Formula	Symmetry	Method	Result
Zr2CuNaF11	P-1, #2	r2SCAN+U	⟨q_Bader⟩(Na) 0.92 e; ⟨q_Bader⟩(Cu) 1.50 e; ⟨q_Bader⟩(Zr) 2.90 e; ⟨q_Bader⟩(F) -0.75 e
PdAcSbH	P3m1, #156	r2SCAN meta-GGA	⟨q_Bader⟩(Ac) 1.83 e; ⟨q_Bader⟩(Pd) -0.66 e; ⟨q_Bader⟩(Sb) -0.78 e; ⟨q_Bader⟩(H) -0.39 e
Ag5Sc4Sr	P4/mmm, #123	r2SCAN meta-GGA	⟨q_Bader⟩(Sr) 1.23 e; ⟨q_Bader⟩(Sc) 1.54 e; ⟨q_Bader⟩(Ag) -1.48 e
SnBe2GeP4	I-4, #82	r2SCAN meta-GGA	⟨q_Bader⟩(Be) 1.60 e; ⟨q_Bader⟩(Sn) 1.02 e; ⟨q_Bader⟩(Ge) 0.75 e; ⟨q_Bader⟩(P) -1.24 e
CoMnGe	P3m1, #156	r2SCAN meta-GGA	⟨q_Bader⟩(Mn) 0.67 e; ⟨q_Bader⟩(Co) -0.34 e; ⟨q_Bader⟩(Ge) -0.33 e
SbSe2O6	R3, #146	r2SCAN+rVV10	⟨q_Bader⟩(Sb) 2.61 e; ⟨q_Bader⟩(Se) 2.06 e; ⟨q_Bader⟩(O) -1.12 e
Ga2V2Ta	C2/m, #12	r2SCAN meta-GGA	⟨q_Bader⟩(Ta) 0.27 e; ⟨q_Bader⟩(V) 0.51 e; ⟨q_Bader⟩(Ga) -0.65 e
InSr4Si3	Pmm2, #25	r2SCAN meta-GGA	⟨q_Bader⟩(Sr) 1.32 e; ⟨q_Bader⟩(In) -1.10 e; ⟨q_Bader⟩(Si) -1.39 e
IrRhInO6	P-31c, #163	r2SCAN meta-GGA	⟨q_Bader⟩(In) 2.04 e; ⟨q_Bader⟩(Rh) 1.61 e; ⟨q_Bader⟩(Ir) 2.11 e; ⟨q_Bader⟩(O) -0.96 e
PtZrY	Pnma, #62	r2SCAN meta-GGA	⟨q_Bader⟩(Y) 1.59 e; ⟨q_Bader⟩(Zr) 1.38 e; ⟨q_Bader⟩(Pt) -2.98 e
Mn2PaSe6	C2/m	r2SCAN+rVV10	⟨q_Bader⟩(Mn) 1.15 e; ⟨q_Bader⟩(Pa) 2.10 e; ⟨q_Bader⟩(Se) -0.74 e
Ba4NiGa3	Pmm2	r2SCAN meta-GGA	⟨q_Bader⟩(Ba) 1.02 e; ⟨q_Bader⟩(Ni) -1.07 e; ⟨q_Bader⟩(Ga) -1.00 e
Cs2La2HfSe6	C2/m	r2SCAN+rVV10	⟨q_Bader⟩(Cs) 0.80 e; ⟨q_Bader⟩(La) 1.84 e; ⟨q_Bader⟩(Hf) 2.14 e; ⟨q_Bader⟩(Se) -1.24 e
GaRh2Mg4Si	P-6m2, #187	r2SCAN meta-GGA	⟨q_Bader⟩(Mg) 1.52 e; ⟨q_Bader⟩(Rh) -2.72 e; ⟨q_Bader⟩(Ga) -0.25 e; ⟨q_Bader⟩(Si) -0.38 e
MoCr2O8	Cmm2, #35	r2SCAN+U+rVV10	⟨q_Bader⟩(Cr) 2.15 e; ⟨q_Bader⟩(Mo) 2.91 e; ⟨q_Bader⟩(O) -0.90 e
C24H26Cr	P-1, #2	r2SCAN+rVV10	⟨q_Bader⟩(Cr) 1.20 e; ⟨q_Bader⟩(C) -0.08 e; ⟨q_Bader⟩(H) 0.03 e
Bi3Al2K3	Cmcm, #63	r2SCAN+rVV10	⟨q_Bader⟩(K) 0.76 e; ⟨q_Bader⟩(Al) 1.30 e; ⟨q_Bader⟩(Bi) -1.63 e
GaLiFr2F6	P-3m1, #164	r2SCAN meta-GGA	⟨q_Bader⟩(Fr) 0.95 e; ⟨q_Bader⟩(Li) 0.91 e; ⟨q_Bader⟩(Ga) 2.16 e; ⟨q_Bader⟩(F) -0.83 e
Y6BiSb2Se3	C2/m	r2SCAN+rVV10	⟨q_Bader⟩(Y) 1.71 e; ⟨q_Bader⟩(Bi) -1.72 e; ⟨q_Bader⟩(Sb) -1.84 e; ⟨q_Bader⟩(Se) -1.62 e
C10H15NO2S	P21, #4	r2SCAN+rVV10	⟨q_Bader⟩(C) 0.01 e; ⟨q_Bader⟩(H) 0.11 e; ⟨q_Bader⟩(O) -1.29 e; ⟨q_Bader⟩(N) -1.61 e; ⟨q_Bader⟩(S) 2.35 e
PuCe2Rb2S6	C2/m, #12	r2SCAN+rVV10	⟨q_Bader⟩(Rb) 0.82 e; ⟨q_Bader⟩(Ce) 1.94 e; ⟨q_Bader⟩(Pu) 1.90 e; ⟨q_Bader⟩(S) -1.24 e
PtP2O6	Pmna, #53	r2SCAN meta-GGA	⟨q_Bader⟩(Pt) 1.04 e; ⟨q_Bader⟩(P) 3.87 e; ⟨q_Bader⟩(O) -1.46 e
Zr2O	P-31m, #162	r2SCAN meta-GGA	⟨q_Bader⟩(Zr) 0.75 e; ⟨q_Bader⟩(O) -1.49 e
CaAl2(CO3)2(OH)4·4H2O	P-1	r2SCAN+rVV10	⟨q_Bader⟩(Ca) 1.67 e; ⟨q_Bader⟩(Al) 2.60 e; ⟨q_Bader⟩(H) 0.64 e; ⟨q_Bader⟩(C) 2.38 e; ⟨q_Bader⟩(O) -1.38 e
Bi8Se7	P-3m1, #164	r2SCAN+rVV10	⟨q_Bader⟩(Bi) 0.67 e; ⟨q_Bader⟩(Se) -0.76 e
InHg10Ba3	Immm, #71	r2SCAN meta-GGA	⟨q_Bader⟩(Ba) 1.33 e; ⟨q_Bader⟩(Hg) -0.42 e; ⟨q_Bader⟩(In) 0.22 e
Ir3Y5	P63/mcm, #193	r2SCAN meta-GGA	⟨q_Bader⟩(Y) 1.52 e; ⟨q_Bader⟩(Ir) -2.53 e
Ru5NbY2Si2	P4/mbm, #127	r2SCAN meta-GGA	⟨q_Bader⟩(Y) 1.68 e; ⟨q_Bader⟩(Nb) 1.19 e; ⟨q_Bader⟩(Ru) -1.09 e; ⟨q_Bader⟩(Si) 0.45 e
Pt3CaGe	P4mm, #99	r2SCAN meta-GGA	⟨q_Bader⟩(Ca) 1.47 e; ⟨q_Bader⟩(Pt) -0.67 e; ⟨q_Bader⟩(Ge) 0.56 e
Ag2Ir2La5	Cmce, #64	r2SCAN meta-GGA	⟨q_Bader⟩(La) 1.28 e; ⟨q_Bader⟩(Ir) -1.93 e; ⟨q_Bader⟩(Ag) -1.27 e
Ir3FeCa2Ge4	P-4m2, #115	r2SCAN meta-GGA	⟨q_Bader⟩(Ca) 1.43 e; ⟨q_Bader⟩(Fe) 0.35 e; ⟨q_Bader⟩(Ir) -1.26 e; ⟨q_Bader⟩(Ge) 0.14 e
KCsC4N6	C2/c, #15	r2SCAN meta-GGA	⟨q_Bader⟩(Cs) 0.91 e; ⟨q_Bader⟩(K) 0.89 e; ⟨q_Bader⟩(C) 1.73 e; ⟨q_Bader⟩(N) -1.45 e